SiC (silicon carbide) [P6₃mc], intrinsic I_1 fault on the (0001) plane by HSE06 on r²SCAN geometries (remark: not checked against measurements) → planar fault energy -22.8 mJ/m²
Si(100)-(2×1), with one NH2 and one H on each dimer, and every NH2 on the same side of the row, reaction N-H* + Hf(NEtMe)4 → N-Hf(NEtMe)3* + HNEtMe (first ligand exchange), 1.18 nm² cell by rev-vdW-DF2//r²SCAN+rVV10 (remark: not checked against measurements) → E_ads before reaction (negative = bound) -0.86 eV, E(separated products) − E(separated reactants) -0.64 eV, best-site reaction energy including product desorption, from separated reactants to separated products (best of the sites found) -0.80 eV, reaction energy from separated reactants to adsorbed products, before desorption -0.97 eV, desorption energy E_des (gaseous product) 0.32 eV